Simulation summary

Task: estimate the r2SCAN+rVV10 result for yttrium- and silicon-doped Pca2_1 HfO2 with the two dopants on 6.25% and 3.12% of the cation sites respectively and 1.56% of the O sites vacant for charge compensation (no applied stress, one quasirandom Hf29Y2SiO63 supercell, single-domain homogeneous reversal by way of the T phase (P4_2/nmc)).
Answer: mean anion displacement relative to the cations 0.492 Å and effective charge of an anion over its travel -1.95 e

Q: What does r2SCAN + Boltzmann transport with a constant mean free path give for Mg3 Pt1 in P63/mmc, #194 (r²SCAN geometry) (remark: not checked against measurements)?
A: The three-axis average of the transverse orbital MR at a field-mean free path product of 100 T nm is 1.7 %, the three-axis average of the transverse orbital MR at a field-mean free path product of 1000 T nm is 36 %, the longitudinal orbital MR (three-axis average, field × mean free path = 100 T nm) is 0.76 % and the longitudinal orbital MR (three-axis average, field × mean free path = 1000 T nm) is 15 %.

Q: What does r2SCAN + Landauer transport give for carbon interstitial at the Σ75 asymmetric grain boundary (3 -4 0)/(2 -11 10) in face-centered cubic copper, misorientation angle 52.2° (position 50 in the MLIP stability order of 70 sites (most stable = 1), coverage of 1.04 solute atoms per nm²) (remark: this method missed its lab check on pure metals' clean boundaries)?
A: The segregation-induced change in GB specific resistance is 0.105 fΩ m², the RA product is 0.301 fΩ m², the mean electron reflection probability is 26.0 % and the ballistic Landauer conductance per unit area is 0.8640 ×10¹⁵ S/m².

Q: What does scalar-relativistic r2SCAN give for an isolated pair of neutral Ba and Bi atoms (lowest electronic state found, the interaction energy over the bare nuclei's repulsion) (remark: not checked against measurements; lacks spin-orbit coupling, which matters here)?
A: The screening function Φ(R = 2 Å) is 0.000291, the screening function Φ(R = 2.2 Å) is 0.000120, the screening function Φ(R = 2.4 Å) is 2.09e-05, the screening function Φ(R = 2.6 Å) is -3.25e-05 and the screening function Φ(R = 2.8 Å) is -5.66e-05.

Q: What does r²SCAN give for Cu2 In1 Lu2 in P4/mbm, #127 (r²SCAN geometry)?
A: The resistivity–mean free path product for transport along a, constant-λ approximation is 17.4 ×10⁻¹⁶ Ω m², the (ρ₀λ)_c, constant mean free path is 7.85 ×10⁻¹⁶ Ω m² and the product of bulk resistivity and electron mean free path ρ0λ (constant λ, conductivity averaged over directions) is 12.4 ×10⁻¹⁶ Ω m².

Q: What does r²SCAN give for an O atom (neighbours Zn at 1.87 Å (which has 4 O), Zn at 1.89 Å (4 O), Zn at 2.01 Å (3 O), Zn at 2.16 Å (4 O); 2.58 Å from the defect) at an O vacancy holding one H (charge -1; as H on metal; the missing O was bonded to 2 Ga and 1 Zn; nearest metals Ga at 1.6 Å, Ga at 1.7 Å, Zn at 2.1 Å, Zn at 2.6 Å and Zn at 3.5 Å) in amorphous Ga-Zn-O with Ga:Zn = 1:2 (remark: such values missed their lab check; a learned potential made the glass; metals trap two of the electrons, and in HSE06 such forms are almost never as stable as charge +1)?
A: The C_Q (e²qQ/h) of ¹⁷O is 2.81 MHz and the asymmetry ηQ of the quadrupole coupling tensor is 0.48.

Q: What does r2SCAN+rVV10 give for a surface N atom (bonded to 3 Si; 3.7 Å below the adsorbate-free surface's top heavy atom) beside intact adsorbed Zr(NMe2)4 on a-Si3N4 with 4.3 NH2/nm² and 4.3 NH/nm² (θ = 0.86 nm⁻²) (remark: one small patch, and a learned potential made the glass; the surface is metastable, as it has a lower form; partly dissociated, with a bond stretched by over 18%; a bond of the surface opens)?
A: The shortest N-Si bond distance is 1.73 Å and the max. N-Si bond distance is 1.82 Å.

Task: estimate the r2SCAN+rVV10 result for the reaction Si-N + H2O → Si-OH + H-N of one molecule with one Si-N bond in Hf2Si2O5N2 with an amorphous structure (single representative site, d(Si–N) = 1.7 Å, attacked Si coordination: 2 O + 2 N, leaving N coordination: 3 Si, ∠Si–N–Si = 122° and 123° to the breaking bond) (remark: a learned potential made the glass; other bonds change too).
Answer: zero-point energy correction to the pre-reaction complex energy (relative to the free gas and the empty glass) 0.09 eV

Q: What does r²SCAN give for Mg:HfO2 in the non-polar Pbcn phase, with Mg on 3.12% of cation sites and compensating V_O on 1.56% of O sites (on a (001) polar-phase template at -3% epitaxial strain, in its own energetically favored orientation, one Hf31MgO63 quasirandom configuration) (remark: not checked against measurements)?
A: The energy relative to the polar o-phase (Pca2_1) film is -28.6 meV per formula unit.

Q: What does RPBE on rescaled r2SCAN geometries give for a freestanding 0.44-nm-diameter nanowire oriented along the [110] direction of Rh1 Si1 in P213, #198 (modeled as a periodic Rh4Si4 cell of 8 atoms) (remark: not checked against measurements; partly reconstructed from the ideal cut)?
A: The E − E_bulk per atom at 0 K is 1.184 eV per atom and the energy relative to bulk, normalised to the nominal surface area (T = 0 K) is 1.60 J/m².

Task: estimate the r2SCAN+rVV10 result for Ruddlesden-Popper-type Ca3Ti2O7 ((001) film at -2% biaxial strain, space group Cmc21, the ideal Ruddlesden-Popper cell's axes a ≤ b) (remark: this method missed its lab check; the cell is polar, so this may be a frozen ferroelectric's response; r2SCAN+rVV10 missed a lab check of how strain shifts anatase's soft mode).
Answer: polar soft-mode frequency ωSM along a 123 cm⁻¹, soft phonon frequency for polarization along b 123 cm⁻¹, c-axis soft-mode frequency 274 cm⁻¹, soft-mode dielectric strength normalised to the sum over all polar phonons (E ∥ a) 0.20, soft-mode share of the b-axis lattice permittivity 0.20 and soft-mode dielectric strength normalised to the sum over all polar phonons (E ∥ c) 0.24

Task: estimate the r2SCAN+rVV10 result for one Pt atom on free-standing monolayer 1T-PtSe2 with one Se vacancy in the upper face (where it lands from above) (remark: this method missed its lab check).
Answer: atom height above the monolayer mid-plane 1.37 Å

Q: What does r2SCAN+rVV10 give for polar orthorhombic (Pca21) ZrO2 with La on 6.25% of the cation sites and W on 3.12% of the cation sites (stress-free, one quasi-random Zr29La2WO64 cell, single domain, axis 1 the long one and 3 along the polarization as counted from fluorite) (remark: not checked against measurements)?
A: The elastic modulus C11 is 319 GPa, the elastic modulus C22 is 363 GPa, the elastic modulus C33 is 347 GPa, the elastic modulus C23 is 121 GPa, the elastic modulus C13 is 97 GPa and the elastic modulus C12 is 128 GPa.

Q: What does one-shot HSE06 on r2SCAN+rVV10 orbitals and geometries give for a free-standing (110) film of 8 cation layers cut from anatase (I41/amd) TiO2 (bare) (remark: not checked against measurements; the k-mesh can miss a band edge)?
A: The ionization energy averaged over both surfaces is 8.00 eV.

Task: estimate the PBE0-D3(BJ)//ωB97X-D3(BJ) result for the gas-phase dissociative electron attachment e⁻ + SnCl2(SMe2) → SnCl2⁻ + Me2S (remark: not checked against measurements).
Answer: reaction threshold energy from thermochemistry at 0 K -0.69 eV

Task: estimate the r2SCAN+rVV10 result for GeCl4 adsorbed on bare α-Al2O3(0001) (coverage 0.73 per nm², intact) (remark: at best metastable, as a reacted form is lower in r2SCAN+rVV10).
Answer: E_def(surface) 0.08 eV, energy cost of distorting the adsorbate from its free geometry to its adsorbed geometry 0.09 eV, interaction energy (E_int) of the distorted fragments, adsorbate and surface -0.95 eV, dispersion component of the adsorption energy from the nonlocal correlation functional -0.39 eV, ΔZPE_ads 0.02 eV and largest harmonic wavenumber of the adsorbed species 439 cm⁻¹